Computed values

HSE run on Nb3Au in Pm-3n, Mo substituting for Au, 1 in 8 finished: substitution energy E_sub = -0.56 eV
r²SCAN run on SnTl₂Te₅ in Fmmm, No. 69, neutral Te antisite on the Tl site (Te_Tl) (next to 12 Te and 2 Tl), supercell size: 32 atoms, reference: pure elements finished: defect formation energy = 2.12 eV
r²SCAN run on (100)-oriented CuY₂Se surface in Cmcm, No. 63, film thickness 7.7 Å finished: average nearest-neighbor distance = 2.773 Å, separation of the film's two opposite outermost atomic planes = 6.626 Å, shortest interatomic distance = 2.632 Å
HSE run on Mg₅Ga₂ (pentamagnesium digallide) in C2/c, No. 15, substitutional Al on the Ga site (Al_Ga), 1 out of 8 finished: density of states N(E) averaged over approximately EF ± 0.4 eV = 0.290 states/eV per atom
revM06 run on GeSb₄S₇ in P2₁/m, No. 11, substitutional Pb on the Ge site (Pb_Ge), 1 out of 4 finished: calculated widest band gap in the vicinity of the Fermi level = 2.956 eV, calculated highest occupied to lowest unoccupied eigenvalue gap = 2.956 eV
GGA-PBEsol run on Ta3Nb13 in Amm2, W substituting for Ta (next to 6 Nb and 2 Ta), 1 in 6 finished: density of states N(E) averaged over approximately EF ± 0.4 eV = 1.349 states/eV per atom
rVV10 run on Mo₂TiWS₈ in Pmm2, No. 25, substitutional Re on the Mo site (Re_Mo) (site 2 of 2), 1 out of 4 finished: substitution energy E_sub = 0.33 eV
SevenNet-0 (machine-learned potential) run on SnIn₃Ag₁₀Sb₂ in Pm, No. 6, neutral interstitial O (Oᵢ), supercell size: 32 atoms, reference: pure elements finished: defect formation energy = -1.13 eV